Calculated properties

Calculations on intermetallic AgIrCu$_2$Al$_2$ (Fmm2) with optB88-vdW yield a V/N of 15.6 Å³ per atom. With PET-OMAD-S (machine-learned potential), we obtain for Al2PAs (R3m) (-2.4% biaxial strain in the (10-10) plane) an energy relative to the unstrained structure of 11.65 meV/atom and an average in-plane stress (tensile positive) of -3.596 GPa. Calculations on potassium lead fluoride (KPb$_2$F$_5$) (I4/mmm) with r2SCAN+rVV10 yield a Debye temperature from elastic constants of 232.6 K. With r²SCAN, we obtain for intermetallic Gd$_2$Li$_2$In (P4/mbm) a V/N of 24.2 Å³ per atom.